According to HSEsol, a Mg₂CdZn₂S₅(11-20) slab (R3m, no. 160) (5.9 Å thick film) has an IP of 6.72 eV.
At the BLYP level, the (11-20) surface of InGa2AsSb2 (P3m1) (4.4 Å film) shows an IP of 4.60 eV.
According to PBE, a CaCuP(11-20) slab (P6₃/mmc, no. 194) (6.1 Å thick film) has an IP of 4.14 eV.
According to HSE06@PBE, an ordered Ge₀.₅Si₀.₅O₂(010) slab (Cc, no. 9) (4.4 Å thick film) has an IP of 9.74 eV.
At the PW91 level, an alpha-divanadium pentoxide(010) slab (11.6 Å thick film) shows an IP of 6.43 eV.
According to PBE0@PBE, a Cd₂HgSTe₂(010) slab (Imm2, no. 44) (6.7 Å thick film) has an IP of 6.02 eV.
According to HSE06@PBE, the (11-20) surface of PbSnSTe (R3m) (6.6 Å film) has an IP of 4.70 eV.
According to vdW-DF-cx, a TlGaAlP₃(010) slab (Imm2, no. 44) (6.0 Å thick film) has an IP of 5.24 eV.
According to HSE06, a CdBe₄S₃Se₂(11-20) slab (R3m, no. 160) (5.4 Å thick film) has an IP of 6.75 eV.
At the PBEsol level, an Al₂GaPAs₂(100) slab (Imm2, no. 44) (4.0 Å thick film) shows an IP of 5.56 eV.
At the HSE06@PBE level, a β-GaAlO₃(100) slab (C2/m, no. 12) (17.9 Å thick film) shows an IP of 8.44 eV.
At the PW91 level, a Ge₃SSeTe(010) slab (Cm, no. 8) (8.0 Å thick film) shows an IP of 5.01 eV.
According to PBE+D3(BJ), a 2D slab of SnSSe (Cm, no. 8) (1-layer) (remark: doubtful) has an IP of 6.07 eV.
At the PBEsol level, the (100) face of lithium tetrathiophosphate (Li₃PS₄) (I-42m, no. 121) (13.9 Å thick film) shows an IP of 5.72 eV.
At the HSEsol level, a 2D slab of BiSbSe₃ (R3m, no. 160) (layer count 2) (remark: doubtful) shows an IP of 5.80 eV.
At the PBE+D3(BJ) level, a 2D slab of InSbTe₃ (R3m, no. 160) (1-layer) (remark: doubtful) shows an IP of 4.81 eV.
According to PBE, a CaMgC₂N₄(010) slab (C2/m, no. 12) (6.9 Å thick film) has an IP of 4.98 eV.
At the PBE level, a t-hafnium(IV) oxide(100) slab (3.6 Å thick film) shows an IP of 6.10 eV.
According to WC, a 2D slab of ordered In₀.₅Ga₀.₅S (remark: doubtful) has an IP of 6.59 eV.
At the PBE+D3(BJ) level, a B2 rubidium chloride(110) slab (16.5 Å thick film) shows an IP of 5.47 eV.
According to rev-vdW-DF2, a (110)-oriented film of lead monoselenide (PbSe) (thickness ~13 Å, Cd replacing the outermost Pb atoms) has an IP of 5.29 eV.
At the PBE level, an ordered Mg₀.₅Zn₀.₅O(11-20) slab (P3m1, no. 156) (4.9 Å thick film) shows an IP of 5.69 eV.
According to PBEsol, a Hg₄S₂SeTe(010) slab (Cm, no. 8) (4.3 Å thick film) has an IP of 5.34 eV.
At the PBE level, a SnGe₂Te₃(010) slab (Cm, no. 8) (8.5 Å thick film) shows an IP of 4.47 eV.